Simulation summary

crystal, space group, case, method, mean electron mass [m_e]
GaSO3H, P-1, -, MS2, 1.05
Au2Al2STe3, "P1, triclinic", -, EV93, 0.42
BaSr3Cu2As2O2, "Pm, monoclinic", -, DFT-r2SCAN, 0.92
MgAl2Se4, "R-3m, rhombohedral", "two-dimensional (2D) nanosheet, 2 monolayers", HLE17, 0.21
Rb2MgCdF6, "Fm-3m, cubic", -, DFT-PBEsol, 0.51
GeAsF5, "P1, triclinic", -, SCAN, 1.36
Sr2CN2F2, P-3m1, -, DFT-r2SCAN, 0.61
YBiO2Se, "Cmcm, orthorhombic", -, DFT-PBEsol, 0.55